Computed values

Task: estimate the DFT (r2SCAN) result for dolerophanite (Cu2O(SO4)).
Answer: energy of formation -1.09 eV/atom
In the lab, it shows a formation enthalpy of -223.8 kcal/mol (single crystal, 298 K).

Task: estimate the DFT (r2SCAN) result for Mn6Ru2Zn [I4/mmm].
Answer: energy of formation -0.14 eV/atom

Q: What does DFT (PBE) give for Sm3Mg3Ag2In [P-62m]?
A: The energy of formation is -0.29 eV/atom.

Q: What does DFT (PBE) give for LiBiO2 [Ibam]?
A: The energy of formation is -1.48 eV/atom.

Task: estimate the DFT (r2SCAN) result for K2Mo4O11 [R-3c].
Answer: energy of formation -2.10 eV/atom

Task: estimate the r2SCAN+D4 result for Hg2AlCl4 [P-1].
Answer: energy of formation -1.27 eV/atom

Task: estimate the r2SCAN+rVV10 result for Sc2ZrC2Cl2 [R-3m].
Answer: energy of formation -1.62 eV/atom

Task: estimate the DFT (r2SCAN) result for BaCr2H6 [Cmmm].
Answer: energy of formation -0.28 eV/atom

Q: What does DFT (r2SCAN) give for KIr2O6 [P-31m]?
A: The energy of formation is -0.99 eV/atom.

Task: estimate the r2SCAN+rVV10 result for Ta2NbB4S2 [P3m1].
Answer: energy of formation -0.94 eV/atom

Q: What does DFT (PBE) give for TlOF [P4/nmm]?
A: The energy of formation is -1.12 eV/atom.

Q: What does optB86b-vdW give for Ca3PdBr4 [P-3m1]?
A: The energy of formation is -1.67 eV/atom.

Task: estimate the DFT (PBE) result for YCo2B6 [Cmmm].
Answer: energy of formation -0.46 eV/atom

Q: What does DFT (r2SCAN) give for ScCrB4 [Pbam]?
A: The energy of formation is -0.74 eV/atom.

Q: What does DFT (r2SCAN) give for USi [Pnma]?
A: The energy of formation is -0.37 eV/atom.
Experiment gives it a formation enthalpy of -80.3 kJ/mol (orthorhombic).

Task: estimate the r2SCAN+rVV10 result for CsNbI3 [P6_3/mmc].
Answer: energy of formation -0.99 eV/atom

Q: What does DFT (r2SCAN) give for Sr4ZrRu3O12 [P21/c]?
A: The energy of formation is -2.44 eV/atom.

Q: What does DFT (PBE) give for SrAu2O4 [I4_1/a]?
A: The energy of formation is -1.10 eV/atom.

Q: What does DFT (r2SCAN) give for MoFeP [Pnma] (non-spin-polarized)?
A: The energy of formation is -0.45 eV/atom.

Q: What does DFT (r2SCAN) give for Co9H [P-3m1]?
A: The energy of formation is 0.04 eV/atom.

Q: What does DFT (r2SCAN) give for ZrCo2NiB2 [Cmmm]?
A: The energy of formation is -0.48 eV/atom.

Q: What does DFT (r2SCAN) give for Ba2CeNbO6 [C2/m]?
A: The energy of formation is -3.31 eV/atom.

Task: estimate the DFT (r2SCAN) result for LiMnCl3 [P1].
Answer: energy of formation -1.79 eV/atom

Task: estimate the DFT (PBE) result for CsNa2MnS4 [I-42m].
Answer: energy of formation -0.86 eV/atom

Q: What does DFT (r2SCAN) give for MnCo4Cd [F-43m]?
A: The energy of formation is 0.06 eV/atom.

Task: estimate the DFT (r2SCAN) result for Hf2WN2 [I4/mmm].
Answer: energy of formation -1.30 eV/atom

Task: estimate the DFT (r2SCAN) result for ThPdSn [P63mc].
Answer: energy of formation -0.92 eV/atom

Task: estimate the HSEsol result for Y4Si2BrCl3 [P3m1].
Answer: energy of formation -1.73 eV/atom

Q: What does DFT (r2SCAN) give for Gd2RuGe2 [C2/m]?
A: The energy of formation is -0.82 eV/atom.

Q: What does DFT (PBE) give for Pt5In6 [P4/mmm]?
A: The energy of formation is -0.38 eV/atom.

Task: estimate the DFT (r2SCAN) result for glaserite-type Rb3Lu(PO4)2.
Answer: energy of formation -2.78 eV/atom

Task: estimate the DFT (r2SCAN) result for Cs2Te [Cmcm].
Answer: energy of formation -1.15 eV/atom
As measured, Cs2Te (Pnma) has a formation enthalpy of -361.42 kJ/mol, or -1.2486 eV/atom (solution calorimetry).